Calculated properties

Formula & Space group & Theory & Remark & Mixing energy relative to Rb2CuAuI6 and Rb2CuAuBr6 in the I4/mmm structure [meV per atom] \\
\hline
Rb2CuAuI2Br4 & Fmmm, orthorhombic & PET-OMat-S (machine-learned potential) & doubtful: the cell and its end members may not have kept one structure & -3.728 \\